DFT results

According to PET-MAD-S 1.6 (machine-learned potential), In_{Cu} in Cu (Fm-3m) (1/27 substitution) has a ΔE_sub of 0.45 eV.
At the HSE06 level, Ga_{Si} (site 5 of 5) in W3Si5C8 (Cm) (1/10 substitution) (remark: doubtful: the cell isn't fully relaxed) shows a ΔE_sub of 1.42 eV.
At the HISS level, a (001)-oriented surface of Au2Ag8In (C2/m) (slab thickness = 6.2 Å) (remark: doubtful: it includes the strain energy of another functional's geometry) shows a surface energy σ of 1.06 J m-2.
According to r2SCAN, TiMo3 (Fm-3m) has a length of lattice vector a of 6.290 Å.
At the rev-vdW-DF2 level, V_{Hf} (q = 0) in HfZrC (P3m1) (27-atom simulation cell, with respect to the elemental phases) (remark: doubtful: it includes the strain energy of another functional's geometry) shows an energy of formation of 4.79 eV.
At the PET-OMat-S (machine-learned potential) level, Mn_{Ir} in B2 IrAl (Pm-3m) (1/16 substitution) shows a ΔE_sub of 1.07 eV.
At the HSE06 level, a (010)-oriented surface of Ca3Zn4 (Immm) (slab thickness = 8.8 Å) shows an electron work function of 3.10 eV.
At the PBEsol level, a (101)-oriented surface of Sc3Ni2Ga (P4/mmm) (slab thickness = 12.0 Å) shows a DOS within ~0.2 eV of EF of 0.664 states/eV per atom.
At the r2SCAN level, Ga substituting for Nb in LiNbO2 (P63/mmc) (1 in 8) shows a length of lattice vector a of 2.902 Å, a c of 10.39 Å, an average distance from the dopant site to its 6 nearest neighbors of 2.085 Å and an atomic volume change ΔΩ/Ω0 of -0.503 %.
At the SevenNet-0 (machine-learned potential) level, Co3PtPd (R3m) shows a single-crystal elastic constant C44 of 50.67 GPa, a Poisson's ratio (Hill) of 0.338, an isotropic aggregate VP of 4.555 km/s, a transverse sound velocity vt of the polycrystalline aggregate of 2.255 km/s and a ΘD (elastic) of 319.7 K.
At the PBEsol+DMFT level, V_{Ti} (q = 0) (site 1 of 2) in Ti3CrN4 (Pmmm) (32 atoms per supercell) shows a max. long-lived d moment (PM state) of 2.134 Bohr magnetons and a max. d-shell μ_inst of 2.594 Bohr magnetons.
According to PBEsol, V_{Pd} (q = 0) (site 2 of 2) in Pd2AgB (R3m) (28-atom simulation cell, with respect to the elemental phases) has an energy of formation of 2.03 eV.